Simulation summary

r²SCAN predicts that Ba2CaMgPt4Ga4 (space group C2/m) (remark: doubtful: it includes the strain energy of another functional's geometry) has a mixing enthalpy with respect to P3̄m1 BaCaPt₂Ga₂ and P3̄m1 BaMgPt₂Ga₂ of 16.22 meV atom⁻¹.